Calculated properties

At the r²SCAN-D4//ωB97X-D3(BJ) level, gaseous SiF2I2 (name: difluorodiiodosilane) (remark: this method's mean absolute error is over its lab check's limit) shows a first vertical ionization energy of 9.63 eV. According to PBEsol on rescaled r²SCAN geometries, a free-standing 0.57 nm diameter [111] nanowire of Ta (space group Im-3m) (4 atoms per repeat) (remark: partly reconstructed from the ideal cut) has a DOS at EF of 1.19 states/(eV atom). According to PBE0-D3(BJ)//ωB97X-D3(BJ), the reaction (SiH₃)₂O(g) → SiH₂(OSiH₃)(g) + H(g) (remark: not checked against measurements) has a bond dissociation energy (BDE) at 0 K of 3.74 eV. At the r²SCAN on HSE06 geometries level, Zn on Si's site next to interstitial Fe in diamond cubic Si (space group Fd-3m) (charge 0, spin 2, about Cs symmetry, nucleus: Si with 4 Si at 2.34 to 2.36 Å, 4.81 Å from the atom with the most spin, mean of 2 alike) (remark: the isotropic part lacks core polarization) shows an isotropic ²⁹Si hyperfine parameter A_iso of -7.53 MHz and an anisotropic ²⁹Si hyperfine constant b (A∥ = a + 2b) of -1.61 MHz. According to HSE06 on r²SCAN+rVV10 geometries, Gd,Nb-codoped polar orthorhombic ZrO₂ (Pca2₁) with 12.5% Gd and 12.5% Nb on the cation sites (zero pressure, one Zr₂₄Gd₄Nb₄O₆₄ SQS) (remark: not checked against measurements; 4f levels left out) has a calculated band gap (counting any defect levels) of 4.6 eV. At the ωB97M-V/C-PCM//B3LYP-D4 level, the aqueous oxidation of the Si-Sn bond of Si(OH)3-SnH3 (a cluster model of SiGeSn) by H2O2 (3 further explicit waters, etchant at 1 mol/L, multistep oxidation) (remark: this method missed its lab check) shows a ΔG‡ at 25 °C (maximum rise in G from the reactants or any prior minimum) of 78.7 kJ mol⁻¹ and a base-10 logarithm of the per-bond Eyring rate in s⁻¹ at 25 °C and an etchant concentration of 1 mol L⁻¹ of -1.0. At the TASK on r²SCAN+rVV10 geometries level, a t-phase (P42/nmc) Hf₀.₅Zr₀.₅O₂(100) capacitor with shorted top and bottom W(110) electrodes (8 cation planes thick, ordered alloy, clamped to the polar phase's lattice, pseudocubic indices, fourfold axis in the plane along the polar phase's long axis, bcc W strained to fit the film, abrupt single-domain model) (remark: not checked against measurements) shows an abs(Ez) in the film of 0.2 MV/cm. According to HSE06-D3(BJ)//r²SCAN+rVV10, the reaction H(g) + CH3* → CH4(g) (abstraction by a radical) at a surface Si atom at a step's edge on otherwise H-terminated 4H-SiC(0001̄) with bilayer steps (adjacent Si-H group, surface supercell of 2.62 nm²) (remark: not checked against measurements) has a reaction energy from separated reactants to separated products of -0.98 eV. At the PBE0-D3(BJ)//ωB97X-D3(BJ) level, the gas-phase ion-pair formation e⁻ + Ga(MeCp)Me → Ga(MeCp)⁺ + CH3⁻ + e⁻ (remark: not checked against measurements) shows a thermochemical onset at 0 K of 8.20 eV. At the PBEsol ΔSCF on HSE06 geometries level, an O atom (bonded to 4 Al at 1.82 to 1.96 Å; 2.7 Å into the amorphous Al2O3 from the interface) in a stack of Al₂O₃-covered Ge(001) (remark: atoms' shifts narrowly missed their lab check; one small model of the interface) shows an oxygen 1s binding energy minus its average over the interior of the amorphous Al₂O₃ layer of 0.71 eV, an initial-state ΔBE(O 1s) vs. mean line in the a-Al₂O₃ interior of 0.81 eV and a final-state contribution to the O 1s core-level shift relative to the mean line inside the amorphous Al₂O₃ of -0.10 eV. According to LAK on r²SCAN geometries, an O atom (bonded to 1 In, 1 Ga and 1 Zn; 3.74 Å from the defect) at an O vacancy (charge +2; the missing O was bonded to 2 In, 1 Ga and 1 Zn; nearest metals Zn at 1.8 Å, Ga at 2.5 Å, In at 2.6 Å, In at 2.7 Å and Zn at 3.5 Å) in a-InGaZnO (In:Ga:Zn = 4:2:3) (remark: such values missed their lab check; a learned potential made the glass; the structure isn't a minimum in HSE06) has a ¹⁷O NMR quadrupolar coupling parameter C_Q of 4.75 MHz. According to ωB97M-V/SMD//B3LYP-D4 with 12 explicit outer waters and a learned potential's vibrations, the aqueous conversion of [CoF3(H2O)3]⁻ (octahedral, quartet) to [CoF3(H2O)]⁻ (tetrahedral, quartet) (water in the balanced reaction taken as liquid) (remark: not checked against measurements; unsure by about 10 kJ/mol) has a ΔG° at 25 °C of 36.0 kJ mol⁻¹. At the HSE06 level, interstitial C in alpha-quartz SiO2 (space group P3221) (net spin 0 μB at charge 0 and 1 μB at charge -1) shows an offset ΔQ of the potential energy curve minima for charge states 0 and -1 of 5.70 amu^½ Å and a largest single-atom relaxation between charge states 0 and -1 of 0.63 Å. According to r2SCAN, an O atom (neighbours Ga at 1.92 Å (which has 4 O), Ga at 1.94 Å (4 O), In at 2.34 Å (5 O), In at 2.38 Å (6 O); 3.14 Å from the defect) at an O vacancy holding two H (charge +1; as H2; the missing O was bonded to 1 In, 1 Ga and 1 Zn; nearest metals Ga at 2.0 Å, Zn at 2.0 Å, In at 2.9 Å, Ga at 3.1 Å and Ga at 3.2 Å) in a-InGaZnO (In:Ga:Zn = 1:2:1) (remark: a learned potential made the glass; this form is never the stable one in HSE06) has a s contribution to the local spin moment in the PAW sphere of 0.003 electrons and a np↑ − np↓ within the atomic PAW sphere of 0.045 electrons. At the LAK on r²SCAN geometries level, an O atom (bonded to 1 In, 2 Ga and 1 Zn at 1.90 to 2.39 Å) in amorphous InGaZnO4 (cooled at 3 K/ps) (defect-free, quenched sample 8) (remark: such values missed their lab check; a learned potential made the glass) shows a ¹⁷O NMR quadrupolar coupling parameter C_Q of -1.95 MHz. At the rev-vdW-DF2 on r²SCAN+rVV10 geometries level, the reaction Si-C + H2O → Si-OH + H-C of one molecule with one Si-C bond in Si₂₈B₂₄N₅₄C₈H₁₀ model of amorphous SiBCN with 8 at.% hydrogen (one bond chosen as representative, 1.81 Å long, coordination 2 N + 2 C at the attacked Si and 2 B + 2 Si at the leaving C, angles to the bond at that C 81°, 104°, 132°) (remark: the same calculation in r2SCAN+rVV10 missed its lab check on reaction energies; the glass is a bond-switching model; other bonds change too; this glass's gap and easiest reactions may be those of defects; the attacked bond doesn't fully break) shows an E(product) − E(empty glass) − E(free molecule) of 2.18 eV. At the HSE06 level, near-interfacial V_O defect with one S atom added, a-Al₂O₃ on a-InGaZnO₄ (a-Al₂O₃ side of interface 1, d = 2.0 Å) (remark: one site in one model; shallow levels aren't counted) shows a stable charge state at the a-InGaZnO₄ VBM of 2 e and a stable charge state at the CBM of amorphous InGaZnO₄ of 0.00 e. At the HSE06 on r²SCAN geometries level, a Zn atom (bonded to 4 O; 3.99 Å from the defect) at an O vacancy holding one H (charge +1; as H on metal; the missing O was bonded to 1 Ga and 3 Zn; nearest metals Zn at 1.7 Å, Zn at 1.9 Å, Zn at 2.2 Å, Ga at 2.9 Å and Zn at 2.9 Å) in a-InGaZnO (In:Ga:Zn = 1:3:6) (remark: such values missed their lab check; a learned potential made the glass) shows a ⁶⁷Zn NMR quadrupolar coupling parameter C_Q of -18.8 MHz. At the r²SCAN+rVV10 level, the reaction pyrrole → NC4H4* + H* (by N-H scission, with the H going to the surface's N) on TiN (100), bare (supercell area of 1.16 nm²) shows a dTS(H–N) of the bond formed in the reaction of 1.22 Å, a dTS(N–H) of the bond cleaved in the reaction of 1.37 Å and a lower bound on the imaginary frequency of the transition state of 892 cm⁻¹. According to one-shot HSE06 on r²SCAN+rVV10 orbitals and geometries, a freestanding (100)-oriented Hf₀.₅Zr₀.₅O₂ thin film 6 cation layers thick, cut from the ferroelectric orthorhombic Pca2_1 phase (polar axis: c, ordering: alternate Hf and Zr planes, adsorbate loading per face: 1 NH₃ per 26 Å²) (remark: not checked against measurements) has a specific surface energy (mean of both faces, relative to the crystal and free NH3 at 0 K) of 0.8 J m⁻², a formation energy relative to monoclinic P21/c bulk and gas-phase NH₃ at 0 K of 291.0 meV per cation, a parent-crystal ΔE vs. bulk monoclinic (P21/c) of 66.1 meV per cation and an integral adsorption energy per NH₃, starting from the uncovered film (negative for exothermic uptake) of -0.961 eV. At the r²SCAN+rVV10 level, bare Ru(0001) following bromine adsorption, 5.3 × 10¹⁴ cm⁻² Br added (cell area 0.76 nm²) shows a mean net atomic charge (Bader) before modification, surface Ru that gains 1 added Br neighbors of -0.06 e, a mean Bader charge of surface Ru bonded to 1 added Br, after modification of 0.08 e, a mean Ru–Ru back-bond length before modification, for back bonds that stay intact, surface Ru bonded to 1 of the added Br of 2.656 Å and an avg. Ru-Ru back bond length, modified surface, intact bonds, surface Ru with 1 added Br of 2.653 Å. According to ωB97M-V/SMD//B3LYP-D4, the aqueous cleavage of the Si-N bond of SiH-NH at a corner of the cage Si4(NH)6, whose other corners bear H (a cluster model of silicon nitride) by water (helped by H3PO4) (3 further explicit waters, etchant at 1 mol/L, associative path) (remark: this method missed its lab check; rough, as its top isn't a saddle; ωB97M-V's Si-N barriers are far below those from measured etch rates) has a gas-phase electronic energy component of the Gibbs free energy of activation at 25 °C of 18.7 kJ mol⁻¹, a continuum solvation contribution to the Gibbs energy of activation at 25 °C of -2.5 kJ mol⁻¹, a zero-point vibrational energy (ZPVE) contribution to the Gibbs energy of activation at 25 °C of -1.2 kJ mol⁻¹, a thermal enthalpy contribution to the Gibbs free energy of activation at 25 °C of -0.6 kJ mol⁻¹ and an entropy term (-TΔS) of the free energy barrier at 25 °C of 1.6 kJ mol⁻¹. At the r²SCAN ΔSCF on r²SCAN+rVV10 geometries level, an N atom (bonded to 2 C and Zr; one of 2 alike) of intact adsorbed Zr(NMe2)4 on amorphous HfO₂ with a surface OH density of 6.7 nm⁻² (surface coverage 0.84 nm⁻²) (remark: its lab check passed, but had no case like this; one small patch, and a learned potential made the glass; at best metastable, as a reacted form is lower; a bond of the surface opens) shows a N 1s core ionization energy (relative to the vacuum level of the surface with no adsorbate, calibrated using one experimental peak) of 402.15 eV. At the r2SCAN level, an unsupported Ø 0.57 nm nanowire with [100] axial orientation, made of Ag (space group #225) (6 atoms per unit cell) (remark: not checked against measurements) shows an E − E_bulk per atom at 0 K of 0.885 eV per atom and a (E − E_bulk)/A at 0 K (A the nominal surface area) of 1.16 J m⁻².